Crystal, Symmetry, System, Functional, Result
NbPtIn, #216, -, HSE06 hybrid DFT, theoretical smallest direct gap 1.041 eV; hole mass (harmonic mean over directions) 0.231 m_e
LuYRu2Si2, #99, -, BEEF-vdW, formation energy -0.79 eV/atom
TiTaMnNi, #216, biaxially strained by -0.5% in the (001) plane, DFT (PBEsol), volume 13.4 Å³/atom
Ga3NPAs, #8, -, r2SCAN meta-GGA, volume 17.6 Å³/atom
half-Heusler TiIrAs, F-43m, -, MACE-MPA-0 (machine-learned potential), lowest optical phonon at the zone centre (negative if imaginary) 171.0 cm⁻¹
CuSnBi, #186, -, vdW-DF3-opt2, formation energy 0.09 eV/atom
Mg3Pt2Cu, #65, -, r2SCAN meta-GGA, lowest optical phonon at the zone centre (negative if imaginary) 77.52 cm⁻¹
K4Li4SeSTe2, #107, -, HSEsol+SOC, volume 25.7 Å³/atom